Computed values

CuAl2-type AgIn2 by MVS → electronic density of states near the Fermi level (within about 0.4 eV) 0.357 states/eV per atom
As3Cl3S2Se (R3) by HSE06+D3(BJ) → average volume per atom 22 A^3/atom